First-principles data

Ca2N/PtSe2 monolayer contact / r2SCAN+rVV10 (remark: the sheet didn't stay whole) / unrelaxed W_sep 2.08 J/m2 / interlayer distance 2.44 angstrom / WF of the contact 3.59 eV / sheet-induced vacuum level shift 1.15 eV
rhombohedral HgIn(11-20) on an orthorhombic PtGe2(101) substrate / r2SCAN+rVV10 / work of separation (WoS) 1.49 J/m2 / smallest cross-interface atomic separation 2.68 angstrom / contact potential difference Φ(HgIn) − Φ(PtGe2) -0.696 eV
tetragonal Ba2SnO4(001)/cubic Ge(110) heterointerface, lattice match 3 / r2SCAN+rVV10 with HSE06 band edges / valence band offset of Ba2SnO4 with respect to Ge -2.66 eV / conduction band offset of Ba2SnO4 with respect to Ge 1.09 eV
cubic Pb(100)/cubic SrTiO3(100) contact / r2SCAN+rVV10 with HSE06 band edges (remark: this method failed a lab check: a barrier's change between two metals on one substrate) / n-type Schottky barrier 0.275 eV / p-type Schottky barrier 3.06 eV
tetragonal Sn(101)/rhombohedral B6O(10-11) contact / r2SCAN+rVV10 with HSE06 band edges (remark: this method failed a lab check: a barrier's change between two metals on one substrate) / n-type Schottky barrier 1.86 eV / p-type Schottky barrier 0.948 eV
tetragonal Hf3Ge(110) on a monoclinic PrNbO4(010) substrate / r2SCAN+rVV10 / smallest cross-interface atomic separation 2.01 angstrom / interface dipole (ID) 0.252 eV
tetragonal IrO2(100) on a tetragonal ZrO2(100) substrate / r2SCAN+rVV10 / smallest cross-interface atomic separation 1.93 angstrom / interface dipole (ID) 2.03 eV
monoclinic CuAl(11-2) on a cubic BeSe(110) substrate / r2SCAN+rVV10 (remark: this method failed a lab check: work of separation) / work of separation (WoS) 0.705 J/m2
tetragonal HfSiO4(110)/tetragonal MgH2(100) heterointerface, lattice match 2 / r2SCAN+rVV10 with HSE06 band edges / valence band offset of HfSiO4 with respect to MgH2 -1.18 eV / conduction band offset of HfSiO4 with respect to MgH2 1.23 eV
orthorhombic ZrSi2(010) on a cubic CrN(100) substrate / r2SCAN+rVV10 / smallest cross-interface atomic separation 2.21 angstrom / interface dipole (ID) -0.475 eV
cubic NbN(100) on a monoclinic SrGeO3(10-1) substrate / r2SCAN+rVV10 (remark: this method failed a lab check: work of separation) / work of separation (WoS) 1.19 J/m2
orthorhombic Zr3AlN(010) on a cubic ZrRu(110) substrate, lattice match 2 / r2SCAN+rVV10 / work of separation (WoS) 3.64 J/m2 / smallest cross-interface atomic separation 2.70 angstrom / contact potential difference Φ(Zr3AlN) − Φ(ZrRu) -0.348 eV
rhombohedral RbSmSe2(10-14)/cubic Cu2O(110) heterointerface / r2SCAN+rVV10 with HSE06 band edges (remark: 4f levels left out) / valence band offset of RbSmSe2 with respect to Cu2O -0.00974 eV / conduction band offset of RbSmSe2 with respect to Cu2O 0.550 eV
cubic Xe(110)/orthorhombic SiB3(010) heterointerface / r2SCAN+rVV10 with HSE06 band edges / valence band offset of Xe with respect to SiB3 -1.41 eV / conduction band offset of Xe with respect to SiB3 3.37 eV
cubic CdTe(110) on an orthorhombic BaCu2Se2(100) substrate / r2SCAN+rVV10 / work of separation (WoS) 0.575 J/m2 / smallest cross-interface atomic separation 2.53 angstrom / interface dipole (ID) -0.156 eV
hexagonal SrPd5(10-10) on a cubic Au(110) substrate, lattice match 4 / r2SCAN+rVV10 / work of separation (WoS) 2.92 J/m2 / smallest cross-interface atomic separation 2.62 angstrom / contact potential difference Φ(SrPd5) − Φ(Au) 0.288 eV